Q: What does r²SCAN give for rhombohedral Ga$_{3}$SiAs$_{3}$ (space group R3)?
A: The electronic permittivity by r2SCAN is 11.97.

Q: What does r²SCAN give for Mg2SnGeP4 (space group I-4)?
A: The electronic permittivity by r2SCAN is 8.27.

Q: What does r²SCAN give for monoclinic Be$_{2}$AlF$_{7}$ (space group C2)?
A: The electronic permittivity by r2SCAN is 1.89.

Task: estimate the r²SCAN result for monoclinic Cd$_{2}$InAlSb$_{2}$Te$_{2}$ (space group C2).
Answer: electronic permittivity by r2SCAN 9.89

Task: estimate the r²SCAN result for Cs2 Ga1 O1 Rb1 S2 (space group P21/c, monoclinic).
Answer: electronic permittivity by r2SCAN 3.28

Task: estimate the r²SCAN result for InGeS3 (space group P-31m).
Answer: electronic permittivity by r2SCAN 6.58

Q: What does r²SCAN give for tetragonal Ba$_{3}$Y$_{2}$O$_{6}$ (space group I4/mmm)?
A: The electronic permittivity by r2SCAN is 3.86.

Task: estimate the r²SCAN result for NiAs-type MgSe.
Answer: electronic permittivity by r2SCAN 5.82
In the lab, MgSe (rock salt, Fm-3m) shows an electronic permittivity of 5.9.

Q: What does r²SCAN give for orthorhombic LaMg$_{2}$NbN$_{4}$ (space group Pmn2$_{1}$)?
A: The electronic permittivity by r2SCAN is 5.67.

Task: estimate the r²SCAN result for Bi2O3 (space group I-43d).
Answer: electronic permittivity by r2SCAN 4.06

Q: What does r²SCAN give for monoclinic Hg$_{3}$ZnAu$_{8}$O$_{16}$ (space group C2)?
A: The electronic permittivity by r2SCAN is 7.81.

Q: What does r²SCAN give for monoclinic SiAs$_{2}$S$_{4}$ (space group C2)?
A: The electronic permittivity by r2SCAN is 5.86.

Task: estimate the r²SCAN result for InVO4 (space group Cmcm).
Answer: electronic permittivity by r2SCAN 3.89

Q: What does r²SCAN give for cristobalite-like GeSe$_{2}$ (space group I$\bar{4}$2d)?
A: The electronic permittivity by r2SCAN is 6.93.

Task: estimate the r²SCAN result for monoclinic Cs$_{4}$NiPdSbP$_{3}$ (space group P2$_{1}$/m).
Answer: electronic permittivity by r2SCAN 7.13

Task: estimate the r²SCAN result for trigonal Mg$_{2}$In$_{4}$Se$_{3}$S$_{5}$ (space group P3m1).
Answer: electronic permittivity by r2SCAN 5.80

Task: estimate the r²SCAN result for orthorhombic Na$_{2}$CdBr$_{4}$ (space group Pbam).
Answer: electronic permittivity by r2SCAN 3.26

Q: What does r²SCAN give for ZnGa2SiN4 (space group I-42m)?
A: The electronic permittivity by r2SCAN is 5.12.

Q: What does r²SCAN give for monoclinic BeAl$_{4}$S$_{7}$ (space group C2)?
A: The electronic permittivity by r2SCAN is 4.62.

Task: estimate the r²SCAN result for SrSc2O4 (space group Cmcm).
Answer: electronic permittivity by r2SCAN 4.20

Q: What does r²SCAN give for orthorhombic Ra$_{4}$Ba$_{2}$Hf$_{5}$TiO$_{18}$ (space group Amm2)?
A: The electronic permittivity by r2SCAN is 4.46.

Task: estimate the r²SCAN result for CuAlS2 (space group Pmc21).
Answer: electronic permittivity by r2SCAN 5.95

Task: estimate the r²SCAN result for rhombohedral Sr$_{3}$LaP$_{3}$ (space group R3c).
Answer: electronic permittivity by r2SCAN 8.58

Task: estimate the r²SCAN result for cubic Mg$_{3}$ZnO$_{4}$ (space group Pm$\bar{3}$m).
Answer: electronic permittivity by r2SCAN 3.42